- Cs4PtPdC4 (P-3m1, #164): PBEsol heat of formation 0.00 eV per atom
- CdSnSb2 (I-42d): LDA heat of formation 0.00 eV per atom
- BiScN2 (C2/m): PBE heat of formation -0.63 eV per atom
- γ-MoC (P-6m2): SevenNet-l3i5 (machine-learned potential) heat of formation -0.19 eV per atom; vs observed: formation enthalpy -8.4 kJ/mol (simple hexagonal, 298 K)
- MnFePdNi9 (Amm2, #38): PBEsol heat of formation -0.04 eV per atom
- K6Na8Mn2O9 (P-3): PBE+U heat of formation -1.47 eV per atom
- ZrC (P63mc): LAK (remark: doubtful: it includes the strain energy of another functional's geometry) heat of formation -0.47 eV per atom; vs observed: ZrC (Fm-3m): formation enthalpy -207.1 kJ/mol (298 K)
- Ta5C6 (P63/mcm, #193): PBEsol heat of formation -0.20 eV per atom
- Sc2GaAlO6 (Cm, #8): PBEsol heat of formation -2.99 eV per atom
- W2S3Se (P2/m, #10): PBE+D3(BJ) heat of formation -0.86 eV per atom
- LaAlO3 (R-3, #148): LDA heat of formation -3.47 eV per atom; vs observed: La2Al2O6 (R-3c): formation enthalpy -3588 kJ/mol (298 K)
- NaSr2O6Br (Fm-3m, #225): PBEsol (remark: doubtful) heat of formation -1.54 eV per atom
- HfGeSi2O8 (Immm, #71): PBEsol heat of formation -2.60 eV per atom
- WRuN2 (P3m1): revPBE (remark: doubtful: it includes the strain energy of another functional's geometry) heat of formation 0.12 eV per atom
- AgCuGeTe3 (Cm, #8): PBE heat of formation -0.10 eV per atom
- CoCu2 (Fm-3m, #225): PBE heat of formation 0.66 eV per atom
- LiAgO (R3m, #160): LDA (remark: doubtful: it includes the strain energy of another functional's geometry) heat of formation -1.00 eV per atom
- KScRu2O6 (I-42m): PBEsol heat of formation -1.65 eV per atom
- Mo3VS8 (Imm2, #44): LDA (remark: doubtful: it includes the strain energy of another functional's geometry) heat of formation -1.09 eV per atom
- MoNi (P4/mmm, #123): LDA heat of formation -0.02 eV per atom
- TiWCu2 (P4mm): r2SCAN heat of formation 0.19 eV per atom
- CsNiRhF6 (Imma, #74): PBE+U heat of formation -2.37 eV per atom
- TaSbO5 (Pm, #6): PBE heat of formation -2.03 eV per atom
- SnSi3O8 (Fmm2, #42): SevenNet-l3i5 (machine-learned potential) heat of formation -2.38 eV per atom